formula & space group & system & theory & formation energy with Fermi level in mid gap [eV] \\
\hline
magnesium cadmium telluride (MgCd4Te5) & I-4m2 & Mg_Cd center, Wyck. 4e, frac. coords 0 0 0.4, defect's lowest-energy growth limit & r2SCAN+rVV10 with HSE06 band edges & 0.01 \\